When TiTaNiGe5 [P4/mmm] is calculated with HSE, the calculated band gap is 0.0 eV.
When YGa2AlN4 [I-4] is calculated with r²SCAN-L, the mean electron mass is 0.26 electron masses.
We ran MACE-MPA-0 (machine-learned potential) on Ga2Al4Sb3As3 [P3m1] and found that its elastic constant C44 is 24.56 GPa, its Poisson's ratio (Hill average) is 0.298, its Vickers hardness (empirical estimate) is 4.214 GPa, its longitudinal speed of sound in a polycrystal is 4.702 km/s, its transverse speed of sound in a polycrystal is 2.522 km/s and its elastic Debye temperature is 281.5 K.
When Mg4PdCu3 [P4/mmm] is calculated with SevenNet-0 (machine-learned potential), the bulk modulus is 79 GPa.
We ran HSE on ordered ErTe0.5S0.5 [R-3m] and found that its calculated band gap is 0.0 eV.
When In2B2P3As [P3m1] is calculated with OFR2, the density of states within about 0.2 eV of the Fermi level is 0.304 states/eV per atom.
We ran r²SCAN+rVV10 on C5FeSe5 [C2/c] and found that its mean electron mass is 3.13 electron masses.
We ran r²SCAN on CrPt [Pmma] (biaxially strained by -1% in the (001) plane) and found that its net moment is 0.0 μB per atom.